{"formula": "Ru", "sg": "P6₃/mmc", "case": "randomly placed Ge atoms on Ru sites, 3.1 for every 100 atomic sites of the perfect crystal", "xc": "r2SCAN on PBEsol geometries", "rough share of the projected density of states at the Fermi level (on Ru) [%]": 100, "rough share of the projected density of states at the Fermi level (on Ge) [%]": 0.0}
{"formula": "amorphous Ni30Al45O25", "case": "melt-quenched", "xc": "r2SCAN on PBEsol geometries", "remark": "its elements have begun to separate, so it may depend on the cell's size; a learned potential made the glass", "rough share of the projected density of states at the Fermi level (on Ni) [%]": 88, "rough share of the projected density of states at the Fermi level (on Al) [%]": 9, "rough share of the projected density of states at the Fermi level (on O) [%]": 3}
{"formula": "TiSi₂", "sg": "Fddd", "case": "randomly placed Ag atoms on Ti sites, 2.9 defects per 100 lattice sites, i.e. 9% of the Ti sublattice", "xc": "r2SCAN on PBEsol geometries", "rough share of the projected density of states at the Fermi level (on Ti) [%]": 77, "rough share of the projected density of states at the Fermi level (on Si) [%]": 20, "rough share of the projected density of states at the Fermi level (on Ag) [%]": 3}
{"formula": "Ir", "sg": "Fm-3m", "case": "randomly placed Ru atoms on Ir sites, 12.0 for every 100 atomic sites of the perfect crystal", "xc": "r2SCAN on PBEsol geometries", "rough share of the projected density of states at the Fermi level (on Ir) [%]": 85, "rough share of the projected density of states at the Fermi level (on Ru) [%]": 15}